Calculated properties

intermetallic AuCu4In (space group #65)
functional: AM05
DOS within ~0.2 eV of EF: 0.299 states/eV per atom

intermetallic K2Tl3 (space group #139)
functional: r2SCAN
remark: doubtful
DOS within ~0.2 eV of EF: 0.199 states/eV per atom

titanium tantalum niobium carbide (Ti2Ta2Nb2C3) (space group #12)
functional: TASK
DOS within ~0.2 eV of EF: 0.430 states/eV per atom

intermetallic Ti2WAl2 (space group #12), (001) plane strained biaxially by +2.4%, remaining dimensions unchanged
functional: rMS-RPBEl
DOS within ~0.2 eV of EF: 0.750 states/eV per atom

CrPt6Mn (space group P4/mmm)
functional: PBEsol
DOS within ~0.2 eV of EF: 1.112 states/eV per atom
spin polarization near the Fermi level: 48.38 %
largest local magnetic moment (spin contribution): 3.715 Bohr magnetons
magnetocrystalline anisotropy per atom (positive favours an easy axis over an easy plane): 0.020 meV atom⁻¹
magnetocrystalline anisotropy energy density (positive for an easy axis): 0.225 MJ/m³
M_orb for the most magnetic atomic species: 0.058 Bohr magnetons

intermetallic La3FeIn (space group #221)
functional: PBEsol+SOC
DOS within ~0.2 eV of EF: 0.816 states/eV per atom

intermetallic Ca2PtAu (space group #38), uniaxial [100] strain of +2.4%
functional: vdW-DF2
DOS within ~0.2 eV of EF: 0.390 states/eV per atom
average vF: 6.394 10⁵ m/s
applied uniaxial stress (σ > 0 for tension): 1.036 GPa

intermetallic WAu4 (space group #87)
functional: r2SCAN
DOS within ~0.2 eV of EF: 0.905 states/eV per atom